1. monoclinic C10H16Cl2N2O4 (P2_1/c, no. 14): r2SCAN+rVV10 shifted to the HSE06 gap RI (long-wavelength limit) 1.75, ε_inf 3.07, refractive index n (λ = 589 nm) 1.84, optical anisotropy Δn in the long-wavelength limit 0.318, optical anisotropy Δn (589 nm) 0.448, optical absorption edge at 1 μm⁻¹ (direct transitions only) 3.31 eV
2. PtS2 (R-3m): r2SCAN+rVV10 shifted to the HSE06 gap RI (long-wavelength limit) 3.53, ε_inf 12.5, refractive index n (λ = 589 nm) 4.75, optical anisotropy Δn in the long-wavelength limit 0.585, optical anisotropy Δn (589 nm) 0.974, optical absorption edge at 1 μm⁻¹ (direct transitions only) 1.82 eV
3. monoclinic KCeC2O6 (C2/c, no. 15): r2SCAN+U shifted to the HSE06 gap RI (long-wavelength limit) 1.61, ε_inf 2.58, refractive index n (λ = 589 nm) 1.62, optical anisotropy Δn in the long-wavelength limit 0.114, optical anisotropy Δn (589 nm) 0.119, Abbe's number 66
4. triclinic C12H8F3N3O (P-1, no. 2): r2SCAN+rVV10 shifted to the HSE06 gap RI (long-wavelength limit) 1.79, ε_inf 3.22, refractive index n (λ = 589 nm) 1.86, optical anisotropy Δn in the long-wavelength limit 0.491, optical anisotropy Δn (589 nm) 0.578, Abbe's number 17
5. cubic Sn2Am2O7 (Fd-3m, no. 227): r2SCAN shifted to the HSE06 gap RI (long-wavelength limit) 2.09, ε_inf 4.36, refractive index n (λ = 589 nm) 2.20, optical absorption edge at 1 μm⁻¹ (direct transitions only) 2.59 eV, theoretical onset energy in excess of the band gap E_g 0.09 eV, optical absorption edge at 10 μm⁻¹ (direct transitions only) 2.83 eV
6. monoclinic MnCdH2Cl8 (C2/m, no. 12): r2SCAN+U+rVV10 shifted to the HSE06 gap RI (long-wavelength limit) 2.00, ε_inf 4.01, refractive index n (λ = 589 nm) 2.21, optical anisotropy Δn in the long-wavelength limit 0.125, optical anisotropy Δn (589 nm) 0.147, optical absorption edge at 1 μm⁻¹ (direct transitions only) 2.15 eV
7. orthorhombic InTbBa2S5 (Cmc2_1, no. 36): r2SCAN+rVV10 shifted to the HSE06 gap RI (long-wavelength limit) 2.32, ε_inf 5.38, refractive index n (λ = 589 nm) 2.44, optical anisotropy Δn in the long-wavelength limit 0.042, optical anisotropy Δn (589 nm) 0.053, optical absorption edge at 1 μm⁻¹ (direct transitions only) 2.81 eV
8. InSe3 (P1): r2SCAN+rVV10 shifted to the HSE06 gap RI (long-wavelength limit) 2.80, ε_inf 7.84, refractive index n (λ = 589 nm) 3.38, optical anisotropy Δn in the long-wavelength limit 0.519, optical anisotropy Δn (589 nm) 0.874, optical absorption edge at 1 μm⁻¹ (direct transitions only) 1.83 eV
9. LiCr2F6 (Pc): r2SCAN+U shifted to the HSE06 gap RI (long-wavelength limit) 1.62, ε_inf 2.63, refractive index n (λ = 589 nm) 1.73, optical anisotropy Δn in the long-wavelength limit 0.053, optical anisotropy Δn (589 nm) 0.128, optical absorption edge at 1 μm⁻¹ (direct transitions only) 2.63 eV
10. KCeCdBr6 (P-31c): r2SCAN+U shifted to the HSE06 gap RI (long-wavelength limit) 1.70, ε_inf 2.88, refractive index n (λ = 589 nm) 1.72, optical anisotropy Δn in the long-wavelength limit 0.022, optical anisotropy Δn (589 nm) 0.025, Abbe's number 40
11. Cs2CuNbS4 (Fddd): r2SCAN+rVV10 shifted to the HSE06 gap RI (long-wavelength limit) 2.18, ε_inf 4.74, refractive index n (λ = 589 nm) 2.32, optical anisotropy Δn in the long-wavelength limit 0.224, optical anisotropy Δn (589 nm) 0.278, Abbe's number 9.7
12. orthorhombic CdBa2F6 (Immm, no. 71): r2SCAN shifted to the HSE06 gap RI (long-wavelength limit) 1.54, ε_inf 2.36, refractive index n (λ = 589 nm) 1.55, optical anisotropy Δn in the long-wavelength limit 0.003, optical anisotropy Δn (589 nm) 0.003, Abbe's number 80
13. Li16Nb2ON8 (R-3): r2SCAN shifted to the HSE06 gap RI (long-wavelength limit) 2.15, ε_inf 4.61, refractive index n (λ = 589 nm) 2.22, optical anisotropy Δn in the long-wavelength limit 0.013, optical anisotropy Δn (589 nm) 0.017, Abbe's number 21
14. hexagonal TaNaSeS (P6_3mc, no. 186): r2SCAN shifted to the HSE06 gap RI (long-wavelength limit) 3.21, ε_inf 10.3, refractive index n (λ = 589 nm) 4.32, optical anisotropy Δn in the long-wavelength limit 0.730, optical anisotropy Δn (589 nm) 1.615, optical absorption edge at 1 μm⁻¹ (direct transitions only) 1.82 eV
15. orthorhombic Co3P6O20 (C222_1, no. 20): r2SCAN+U shifted to the HSE06 gap RI (long-wavelength limit) 1.98, ε_inf 3.92, refractive index n (λ = 589 nm) 1.38, optical anisotropy Δn in the long-wavelength limit 0.275, optical anisotropy Δn (589 nm) 0.592, optical absorption edge at 1 μm⁻¹ (direct transitions only) 1.57 eV
16. Zn2WO4 (C2/c): r2SCAN+U shifted to the HSE06 gap RI (long-wavelength limit) 2.50, ε_inf 6.26, refractive index n (λ = 589 nm) 3.11, optical anisotropy Δn in the long-wavelength limit 0.225, optical anisotropy Δn (589 nm) 0.589, optical absorption edge at 1 μm⁻¹ (direct transitions only) 1.91 eV
17. monoclinic Ag2BaGeSeS3 (Cm, no. 8): r2SCAN+rVV10 shifted to the HSE06 gap RI (long-wavelength limit) 2.48, ε_inf 6.17, refractive index n (λ = 589 nm) 2.66, optical anisotropy Δn in the long-wavelength limit 0.208, optical anisotropy Δn (589 nm) 0.263, optical absorption edge at 1 μm⁻¹ (direct transitions only) 2.69 eV
18. Magnéli phase Ti9O17: r2SCAN+U shifted to the HSE06 gap RI (long-wavelength limit) 2.59, ε_inf 6.70, refractive index n (λ = 589 nm) 2.13, optical anisotropy Δn in the long-wavelength limit 0.463, optical anisotropy Δn (589 nm) 0.595, optical absorption edge at 1 μm⁻¹ (direct transitions only) 1.32 eV
19. tetragonal AlInHgSe4 (I-4, no. 82): r2SCAN+rVV10 shifted to the HSE06 gap RI (long-wavelength limit) 2.62, ε_inf 6.86, refractive index n (λ = 589 nm) 2.95, optical anisotropy Δn in the long-wavelength limit 0.003, optical anisotropy Δn (589 nm) 0.010, optical absorption edge at 1 μm⁻¹ (direct transitions only) 1.89 eV
20. triclinic C18H26N4O10S2 (P-1, no. 2): r2SCAN+rVV10 shifted to the HSE06 gap RI (long-wavelength limit) 1.73, ε_inf 2.98, refractive index n (λ = 589 nm) 1.77, optical anisotropy Δn in the long-wavelength limit 0.178, optical anisotropy Δn (589 nm) 0.210, Abbe's number 23
21. rhombohedral PuPb2NaO6 (R3, no. 146): r2SCAN shifted to the HSE06 gap RI (long-wavelength limit) 2.38, ε_inf 5.67, refractive index n (λ = 589 nm) 2.57, optical anisotropy Δn in the long-wavelength limit 0.090, optical anisotropy Δn (589 nm) 0.130, optical absorption edge at 1 μm⁻¹ (direct transitions only) 2.55 eV
22. triclinic C10H16N2O8Pd (P1, no. 1): r2SCAN+rVV10 shifted to the HSE06 gap RI (long-wavelength limit) 1.68, ε_inf 2.83, refractive index n (λ = 589 nm) 1.70, optical anisotropy Δn in the long-wavelength limit 0.167, optical anisotropy Δn (589 nm) 0.183, Abbe's number 47
23. rhombohedral Mg2BiSbO6 (R3, no. 146): r2SCAN shifted to the HSE06 gap RI (long-wavelength limit) 2.07, ε_inf 4.28, refractive index n (λ = 589 nm) 2.13, optical anisotropy Δn in the long-wavelength limit 0.029, optical anisotropy Δn (589 nm) 0.019, Abbe's number 22
24. Pb2Br3Cl (C2/m): r2SCAN+rVV10 shifted to the HSE06 gap RI (long-wavelength limit) 2.16, ε_inf 4.67, refractive index n (λ = 589 nm) 2.26, optical anisotropy Δn in the long-wavelength limit 0.065, optical anisotropy Δn (589 nm) 0.075, Abbe's number 17